## hexagonal TaSiC$_2$ in P6$_3$mc
GGA-PBE results
volume: 12 Å³/atom